First-principles data

Formula & Space group & System & Theory & Remark & Result \\
\hline
carborundum (SiC) & P6$_3$mc, hexagonal & substitutional Ge on the C site at the (4,4) quadruple Shockley stacking fault on the (0001) plane, 4H polytype, Zhdanov symbol read towards the Si-terminated face, charge state q = 0 & r2SCAN (VASP) & not checked against measurements & segregation energy (on the site nearest the fault plane, negative if bound, from the bulk's cubic site) 0.001 eV \\
indium gallium zinc oxide (InGaZnO$_4$) & P2/m, monoclinic & tungsten on the indium site paired with an indium vacancy, Ga and Zn ordered in rows, charge 0, on the In site with 6 O at 2.15 to 2.21 Å and the In site with 6 O at 2.17 to 2.23 Å, atom: O with 1 W at 1.83 Å, 1 Ga at 2.07 Å and 1 In at 2.43 Å, 1.8 Å from the defect & DFT (r2SCAN) & - & Bader charge of O (ground state) -1.11 e; change in the Bader charge of O (from the perfect crystal) 0.19 e \\
non-polar orthorhombic (Pbcn) HfO2 with Ga on 12.5% of the cation sites and Nb on 12.5% of the cation sites & - & stress-free, one quasi-random Hf24Ga4Nb4O64 cell & DFT (LDA) & not checked against measurements & energy relative to the polar Pca21 phase 56.8 meV per formula unit \\
the gas-phase reaction InH2(NiPr2) → InH2 + NiPr2 & - & - & a collision-limit estimate on r2SCAN-D4//PBE0-D3(BJ) & not checked against measurements & log10 of an upper bound on the high-pressure rate constant in s⁻¹ (200 °C) -7.1; log10 of an upper bound on the high-pressure rate constant in s⁻¹ (300 °C) -2.6; log10 of an upper bound on the high-pressure rate constant in s⁻¹ (400 °C) 0.5 \\
α-aluminium oxide & - & carbon on the aluminum site paired with fluorine on the oxygen site, charge +2, atom: C with 3 O at 1.30 to 1.31 Å, part of the defect & r2SCAN ΔSCF & such values missed their lab check; less sure, as charge may have moved towards the hole & core-level C 1s binding-energy shift (relative to C on Al's site at charge +1) 0.37 eV; final-state (screening) part of the C 1s shift (relative to C on Al's site at charge +1) 0.04 eV \\
HfI$_4$ adsorbed at the bare (111) facet of Cu$_2$O & - & molecular adsorption, coverage 0.81 nm⁻² & r2SCAN+rVV10 & partly dissociated, with a bond stretched by over 18%; the surface is metastable, as it has a lower form; at best metastable, as a reacted form is lower in r2SCAN+rVV10; a bond of the surface opens & deformation energy of the surface 3.05 eV; deformation energy of the adsorbate 3.48 eV; interaction energy of the deformed adsorbate and surface -11.70 eV; nonlocal dispersion term of the adsorption energy -0.85 eV; zero-point energy change on adsorption 0.02 eV; highest harmonic wavenumber of the adsorbate 184 cm-1 \\
amorphous BN with sp² bonding & - & reaction B-N + NH3 → B-NH2 + H-N of one molecule with one B-N bond, for cleavage of one 1.51 Å bond chosen for its low transition- and final-state energies, with attack on B bound to 3 N and the leaving N bridging 3 B at 105° and 135° to the cleaved bond & r2SCAN+rVV10 & barely checked against measurements; the glass is a bond-switching model; probably about 0.2 eV too low, to judge by coupled cluster on molecules; the highest of 2 saddles; the molecule is no longer intact at the start & activation barrier (from the molecule's lowest state beside the bond) 0.62 eV \\
β-Ga2O3 & C2/m & C on O's site next to F on O's site, charge +1, on the O site with 3 Ga at 1.84 to 1.94 Å & DFT (r2SCAN) & such values missed their lab check & initial-state O 1s binding-energy shift from the perfect crystal (one atom 3.5 Å from the defect's centre) 0.51 eV; initial-state O 1s binding-energy shift from the perfect crystal (one atom 3.7 Å from the defect's centre) 0.22 eV; initial-state O 1s binding-energy shift from the perfect crystal (one atom 3.8 Å from the defect's centre) 0.13 eV \\
gaseous PbF3 & - & name: lead trifluoride & ωB97M-V without VV10//ωB97X-D3(BJ) & - & dipole moment 3.52 D \\
2×1-reconstructed Si(001), otherwise H-terminated & - & reaction SiH2(g) → SiH2* (addition to dangling bonds; the Si atom bridges the two sites) at the two atoms of one dimer (bare Si and bare Si), surface cell area 2.36 nm² & HSE06-D3(BJ)//r2SCAN+rVV10 with a ωB97M-V cluster correction & not checked against measurements; a structure isn't fully relaxed & reaction energy (from the separated reactants to the product) -3.47 eV \\
F/Mo(110) with 7.2 F atoms nm⁻² adsorbed on the originally clean surface & - & surface unit cell of 0.84 nm² & r2SCAN+rVV10 & from a provisional projection & mean F-Mo ICOHP (added F bonded to 3 Mo) -1.82 eV; mean F-Mo bond order ICOBI (added F bonded to 3 Mo) 0.19 \\
indium(III) phosphide (InP) & P6$_3$mc, hexagonal & γ-line for a rigid shift of 1/3[2$\bar{1}$$\bar{1}$0] on the (0001) plane, cut between bilayers, i.e. shuffle set & DFT (r2SCAN) & - & slip vector length 4.169 Å \\